{"compound": "PbTiAlSnO6", "space_group": "Pm", "method": "BLYP", "remark": "doubtful: the cell and its end members may not have kept one structure", "PbTi2SnO6–PbAl2SnO6 mixing energy (Amm2 endmembers as reference) [meV/atom]": 50.81}